Computed values

rev-vdW-DF2//r²SCAN+rVV10 predicts that aniline adsorbed on GaN(0001) with 0.75 ML OH + 0.25 ML H2O on the surface Ga atoms (A = 1.05 nm² per cell) (remark: not checked against measurements; the polar slab has an unscreened field; the slab has a lower form) has an adsorption energy of the intact molecule, negative when bound of -0.67 eV. r²SCAN+rVV10 predicts that a cluster of 4 Bi atoms on graphene (most stable isomer lying flat on the surface) has a minimum Bi–Bi distance within the cluster of 2.93 Å, a distance to the nearest surface C atom of 3.55 Å, a total Bader charge of the cluster of 0.07 e, a net spin magnetisation of the cluster by Hirshfeld partitioning of 0.0 μ_B and a cluster–substrate binding energy excluding the relaxation of the detached cluster (positive = bound) of 0.61 eV.